When S3 Sc1 Sr2 [P-3m1] is calculated with DFT-r2SCAN, the mean Bader basin volume (Sr) is 18.2 Å³, the mean Bader basin volume (Sc) is 11.9 Å³ and the mean Bader basin volume (S) is 31.0 Å³. When Ag2 In1 Sr2 [P4/mbm] is calculated with DFT-r2SCAN, the mean Bader basin volume (Sr) is 20.8 Å³, the mean Bader basin volume (Ag) is 31.7 Å³ and the mean Bader basin volume (In) is 39.3 Å³.